First-principles data

[TASK] near-interface C_Si in the HfO2/Si(001) system, 3.2 Å into the silicon from its upper (001) interface with HfO2 (interface 1) (remark: one site in one model; shallow levels aren't counted): stable charge state throughout the Si band gap = 0.00 e
[PBE0-D3(BJ)/SMD//B3LYP-D4] cleavage of the Ge–Ge bond in the Ge cluster model GeH2(GeH3)-GeH3 by aqueous OH⁻, no further explicit solvent waters, etchant at 1 M, associative pathway (remark: this method missed its lab check; with so few waters the barrier may be far off; ωB97M-V's barriers for Ge and SiGe are far above those from measured etch rates): ΔG‡ at 25 °C (maximum rise in G from the reactants or any prior minimum) = 66.1 kJ/mol, log10 of the per-bond transition state theory rate in s⁻¹ at 25 °C in 1 M etchant = 1.2
[HSE06] monoclinic hafnia (space group P21/c, monoclinic), lutetium atom occupying a hafnium lattice site adjacent to a tin atom occupying a hafnium lattice site, charge 0, spin 1/2, about C1 symmetry, nucleus: O with 3 Hf at 2.15 to 2.21 Å and 1 O at 2.24 Å, with the most spin: ¹⁷O principal hyperfine coupling constant (smallest in magnitude) = 34.1 MHz, oxygen-17 hyperfine interaction tensor eigenvalue with the middle absolute value = 34.7 MHz, largest-magnitude principal value of the ¹⁷O hyperfine tensor = -241 MHz, A_iso^core(¹⁷O) = 78.7 MHz
[rev-vdW-DF2] the reaction CH3NH2* → CH3* + NH2* on Al/Cu-terminated η2-CuAl(001) (axes b < c < a): length of the breaking C-N bond in the transition state = 2.15 Å, imaginary frequency of the transition state (magnitude, rigid slab) = 572 cm^-1, transition-state net Bader charge of the adsorbate = -0.62 e, ZPE correction to the forward barrier = -0.18 eV
[LAK on r2SCAN geometries] amorphous oxide with a metal composition of In:Ga:Zn = 4:1:1, In atom (bonded to 6 O; 3.23 Å from the defect) at an O vacancy holding one H (charge +1; as H on metal; the missing O was bonded to 3 In and 1 Zn; nearest metals In at 2.2 Å, In at 2.3 Å, Zn at 2.5 Å, In at 2.6 Å and Ga at 3.3 Å) (remark: such values missed their lab check, which had only other elements; a learned potential made the glass): quadrupole coupling constant C_Q of ¹¹⁵In = 244 MHz
[PBEsol] Pca2₁ ZrO2 with 3.12% Zn on cation sites, compensated by vacancies on 1.56% of O sites, Zr31ZnO63 SQS (one configuration), (001) film strained biaxially by 0%, collective polarization reversal with role reversal of polar and spacer layers (remark: the same calculation in r2SCAN+rVV10 missed its lab check; real films switch at far lower fields): intrinsic coercive field from max. dE/dP along the path, forward switching = 8.4 MV/cm, intrinsic switching field from the maximum slope of the energy path, backward = 6.0 MV/cm
[ωB97M-V/C-PCM//B3LYP-D4] neutral hydrolysis of the Si–O bond in the Zr silicate model cluster SiF3-OZr(OH)3 in water, +3 explicit H2O, pure H2O, associative (remark: this method missed its lab check; includes the metal's uptake of water; the metal may hold too few waters; forms with a further bridge, which can be much lower, were left out): relative free energy ΔG of the adduct INT3 at 25 °C with the separated reactants as reference = -47.4 kJ/mol, ΔG(INT4) vs. separated reactants (adduct, 25 °C) = -35.4 kJ/mol, free-energy difference at 25 °C (fifth transition state, with Si–O cleavage, minus separated reactants) = -17.9 kJ/mol, ΔG of the product complex vs. separated reactants (25 °C) = -51.4 kJ/mol
[r2SCAN] amorphous indium-gallium oxide (1:5 In:Ga), Ga atom (bonded to 4 O; 3.57 Å from the defect) at an O vacancy holding one H (charge +1; as H on metal; the missing O was bonded to 3 Ga; nearest metals Ga at 1.8 Å, Ga at 1.9 Å, Ga at 2.2 Å, Ga at 3.6 Å and Ga at 3.8 Å) (remark: not checked against measurements; a learned potential made the glass; without the cell's charged background, about 0.2 eV higher per unit of positive charge; with the core hole its sign may differ): ΔEB(Ga 1s, initial state) with respect to the pristine-film Ga average = 0.28 eV, initial-state contribution to the Ga 1s binding energy shift, referenced to the same atom with no defect present = -0.03 eV
[r2SCAN] zirconium trialuminide (space group I4/mmm, tetragonal), oxygen interstitial adjacent to an aluminum-site vacancy, Al vacancy at the 4e site, D0_23 structure (remark: not checked against measurements): E_f − E_f,min for O sites, Al-rich limit bounded by zero native defect formation energy = 2.50 eV, E_f − E_f,min for O sites, Zr-rich limit bounded by zero native defect formation energy = 0.79 eV, ΔEf relative to the most stable O site (midpoint chemical potentials) = 1.26 eV
[DD-PBE0 on HSE06 geometries] rutile germania (space group P42/mnm, tetragonal), silicon atom occupying a germanium lattice site adjacent to a germanium-site vacancy, charge -3, spin 1/2, about C1 symmetry, nucleus: O with 1 Si at 1.80 Å and 1 Ge at 1.93 Å, with the most spin (remark: the sign means little, as η is near 1): CQ(¹⁷O) = -13.0 MHz
[transition-state theory on HSE06-D3(BJ)//r2SCAN+rVV10 with a CCSD(T) cluster correction] OH-terminated α-cristobalite SiO2(101) with 4.9 OH nm⁻² as single silanols, reaction O-Si(SiCl3)Cl2* + H2O + NH3 → O-Si(SiCl3)Cl(OH)* + NH3·HCl (co-reactant's ligand exchange; following O-H* + Si2Cl6 → O-Si(SiCl3)Cl2* + HCl; the grafted Si is bonded to one O of the surface; SiCl3 = trichlorosilyl), A_cell = 1.63 nm² (remark: r2SCAN+rVV10 missed its lab check on barriers; the products lie above the transition state): log10 of the rate constant (s⁻¹) for reaction from the adsorbed state at 100 °C = 8.9, log10 of the rate constant (s⁻¹) for reaction from the adsorbed state at 200 °C = 9.6, log10 of the rate constant (s⁻¹) for reaction from the adsorbed state at 300 °C = 10.1, log10 of the rate constant (s⁻¹) for reaction from the adsorbed state at 400 °C = 10.4
[PBEsol ΔSCF on HSE06+D3(BJ) geometries] a-HfO2 on monolayer WS2, O atom (bonded to 3 Hf at 2.01 to 2.28 Å; 2.4 Å from the defect's centre; 3.7 Å into the amorphous HfO2 from the interface) at an O vacancy (charge +2; 2.1 Å into the amorphous HfO2 from the interface) in a stack (remark: atoms' shifts narrowly missed their lab check; one small model of the interface; includes a wider rearrangement of the stack): O 1s binding energy shift with respect to the same atom without the defect = 0.69 eV, initial-state contribution to the O 1s core-level shift relative to the same atom without the defect = 0.74 eV, final-state contribution to the O 1s core-level shift relative to the same atom without the defect = -0.05 eV
[PBEsol on r2SCAN+rVV10 geometries] cubic-derived (Fm-3m) ZrO2 (100) film with 6 layers of metal ions and vacuum on both sides, after adsorption of 1 H2O per 26 Å² on each of the two surfaces (remark: not checked against measurements; the film left that phase as it relaxed, and what it became depends on the search): surface excess energy per unit area relative to the parent crystal and gaseous H2O at 0 K, averaged over both sides = 0.043 J/m^2, ΔE vs. bulk m-phase (P21/c) and free H2O at 0 K = 155.0 meV per cation
[r2SCAN] B diffusion along the Σ7 (321)[-111] symmetric tilt grain boundary in bcc Mo (remark: this method missed its lab check): solute segregation energy from the preferred site in bulk molybdenum (negative for binding) = -2.86 eV
[DD-r2SCAN] C (space group Fd-3m), Be on C's site next to Sn on C's site, in its lowest form at each charge: relaxation volume in charge state 0 = 15.8 Å3, strain derivative of the formation energy in charge state 0 under tensile biaxial strain in the (001) plane = -826 meV/%, dE_f/dε for uniaxial stress ∥ [110] (ε > 0 in tension, q = 0, min. over orientations) = -526 meV/%, strain sensitivity of the defect formation energy under [110] uniaxial tensile stress, signed maximum over orientations (q = 0) = -292 meV/%
[r2SCAN on r2SCAN+rVV10 geometries] Ru(0001)-p(2×2)-O (θ = 1/4, hcp sites), surface Ru atom (bonded to 9 Ru, and to O of the adsorbate; 1.2 Å below the adsorbate-free surface's top heavy atom) beside intact adsorbed (3-aminopropyl)triethoxysilane, adsorption density 0.57 nm⁻²: ground-state partial charge on Ru from Bader analysis = 0.10 e, Bader charge of Ru with the core hole (hole charge included) = -0.18 e
[ωB97M-V/SMD//B3LYP-D4] second transition state in the aqueous cleavage of the Ga-O bond of Ga(OH)2(H2O)-OSi(OH)3 (a cluster model of a silicate of Ga) by F⁻, 3 further explicit waters, etchant at 1 mol/L, a path on which the metal first binds the new group; at this point: Ga-O breaks and 2 H transfers: Wiberg bond index of the Ga–O bond to the leaving group = 0.31, central Ga atomic charge (IAO) = 1.35 e, intrinsic atomic orbital (IAO) charge of the departing oxygen = -0.93 e
[r2SCAN+rVV10] perovskite BaTiO3 with 1 Ga for Ti and 1 interstitial H in 8 formula units, lowest arrangement found, stress-free, space group P1 (remark: not checked against measurements): ECN of Ti = 5.2, maximum displacement d_max of Ti from its ideal site = 0.21 Å, average bond length at the Ga sites = 2.021 Å, d_min of Ga bonds = 1.951 Å, ECN of Ga = 5.8, maximum displacement d_max of Ga from its ideal site = 0.12 Å
[RPBE//rev-vdW-DF2] SiH4* → SiH3* + H* step on Si-terminated Mo3Si(110) at a PF3 precoverage of 3.7 nm⁻², slab cell with a surface area of 1.35 nm² (remark: not checked against measurements; the layer rearranges into a higher form than its reference, and a lower one may exist): reaction energy E_rxn, non-interacting separate adsorbates = 0.14 eV
[RPBE//r2SCAN+rVV10] clean Si(111)-2×2 with adatoms, reaction P(SiH3)3(g) → P(SiH3)2* + SiH3* (dissociative adsorption; P(SiH3)2 goes to the Si adatom and SiH3 to the Si rest atom) at an adatom and the nearest rest atom (bare Si and bare Si), 1.54 nm² cell (remark: r2SCAN+rVV10 missed its lab check on barriers; a spin crossing wasn't calculated; the surface has already gained unpaired spins): surface reaction barrier from the adsorbed reactant, E_act = -0.27 eV, Ea,overall (largest energy increase from any state to a later one) = 0.26 eV
[r2SCAN+rVV10] H-covered GaN(0001), with one Sc atom in the nearest like top site that isn't bonded to the site, reaction H* + H* → H2(g) (recombinative desorption) at two neighbouring top atoms (Ga-H and Ga-H), 3/4 ML H, 1.05 nm² supercell (remark: this method missed its lab check on barriers; the saddle may be that of another motion): activation energy from an intermediate = 3.24 eV, Ea,rev (from an intermediate) = 0.12 eV
[ωB97M-V//r2SCAN+rVV10] SnF4(001) surface, reaction Sn* + F* + HBr(g) → SnBr* + HF(g) at a top Sn atom (originally bonded to 6 F), 1.65 nm² slab cell (remark: not checked against measurements): reaction energy of ligand uptake = -0.56 eV
[r2SCAN+rVV10//rev-vdW-DF2] CH2C(CH)NCCHN* dissociation to CH2C(C)NCCHN* + H* on the CoSi2(110) surface exposing both Co and Si (remark: not checked against measurements): reaction energy E_rxn, non-interacting separate adsorbates = 0.94 eV
[r2SCAN+rVV10 on rev-vdW-DF2 geometries] unpassivated (010) face of β-Ga2O3, ordered monolayer of the amine C4H11N (R-NH2 → RNH2*, R = butyl) (remark: this kind of calculation missed its lab check; at one density or more, includes a rearrangement of the surface): most favourable monolayer density in terms of energy per molecule (of 1.46, 2.91 and 4.37) = 1.46 molecules/nm²
[r2SCAN] titanium (space group P63/mmc, hexagonal), potassium diffusing by the vacancy mechanism, substituting for Ti, as a complex with a vacant Ti site (remark: a structure wasn't relaxed in its final electronic state): μ(K) in the lowest-energy state = 0 μB, defect relaxation volume in the ground state = 7.4 Å3, d_min(K-Ti) in the lowest-energy configuration = 2.81 Å
[r2SCAN] CoAl (space group Pm-3m), interstitial Br, most stable site, Br next to 4 Co and 2 Al (remark: run without spin, though r2SCAN would give the crystal moments): lowest of the three local vibrational mode energies of Br (host atoms fixed) = 30 meV, Br vibrational energy ħω (middle of three modes, frozen host lattice) = 37 meV, highest Br vibrational frequency ħω in the rigid-lattice approximation = 40 meV
[LAK with a full core hole on r2SCAN geometries] amorphous gallium-zinc oxide (1:2 Ga:Zn), O atom (neighbours Ga at 1.91 Å (which has 4 O), Zn at 1.97 Å (4 O), Zn at 2.09 Å (4 O), Zn at 2.21 Å (4 O)), quenched sample no. 5, free of defects, convolved with a 1 eV broadening function, energies calibrated on the observed peak of ZnO (remark: not checked against measurements; a learned potential made the glass): O K-edge XAS peak cross-section (1st of 3 peaks) = 1.37 Mb, O K-edge XANES peak height (absolute cross section, 2nd of 3 peaks) = 0.95 Mb, O K-edge NEXAFS cross section at the 3rd of 3 maxima = 0.38 Mb
[r2SCAN+rVV10] glassy Sc2O3, one N2 molecule, at one cell's bottleneck, in a ring of 5 Sc and 5 O atoms, centred 1.63 Å from the nearest atom of the undisturbed glass, closest contact N to O 2.22 Å, at the transition state (remark: a learned potential made the glass; bonds of the glass change; for the intact gas, which may also react with the glass; a lower path may be missing): q_Bader(molecule) = -0.28 e, molecular bond length = 1.133 Å, largest single-atom displacement of the glass network = 0.97 Å, ΔE_strain of the amorphous host = 2.76 eV, host distortion energy retained after the gas is removed = 0.37 eV
[PBEsol (partly with r2SCAN force constants) + T-matrix and Boltzmann transport] c-indium(III) oxide, nickel atom occupying an indium lattice site, S6-symmetric In site, charge -1, 2 unpaired electrons, free-carrier scattering excluded, 1×10²⁰ defects cm⁻³ (remark: the same calculation in r2SCAN missed its lab check on dopants that give free carriers; the defect's scattering is probably a little low; leaves out scattering by the defect's spin or reorientation): relative reduction in κph (300 K) = 4.1 %, 300 K thermal resistivity rise due to defects = 3.4 m K/kW
[PBE0-D3(BJ)//ωB97X-D3(BJ)] gas-phase electron-impact dissociative ionization Cr(CO)5(OH2) + e⁻ → H2O⁺ + Cr(CO)5 + 2e⁻ (remark: not checked against measurements): thermochemical onset at 0 K = 13.14 eV
[r2SCAN on HSE06 geometries] zincblende gallium arsenide, beryllium atom occupying a gallium lattice site adjacent to an oxygen atom occupying an arsenic lattice site, charge -1, spin 1/2, about Cs symmetry, nucleus: Ga with 4 As at 2.44 to 2.46 Å, 4.06 Å from the atom with the most spin (remark: this charge is never the stable one; the isotropic part lacks core polarization; in a test radical the isotropic part was over 25% off the all-electron value): ⁶⁹Ga isotropic hyperfine coupling = 123 MHz, dipolar hyperfine coupling T(⁶⁹Ga) (A∥ = A_iso + 2T) = 6.80 MHz
[r2SCAN on r2SCAN+rVV10 geometries] glassy La2Si2O7, one Ne atom, lowest-energy site in one cell, centered 2.91 Å from the nearest atom of the pristine glass, shortest contact Ne–O 2.92 Å (remark: not checked against measurements; a learned potential made the glass; a structure isn't fully relaxed): solution energy E_sol (gas-phase reference, negative = bound) = -0.06 eV